formula  space group  theory  remark  energy relative to the composition-weighted average of GaAlN2 and BAlN2 in their Pmn21 forms [meV atom⁻¹]
GaBAl2N4  Pm  GGA-PBEsol  doubtful: the cell and its end members may not have kept one structure  61.99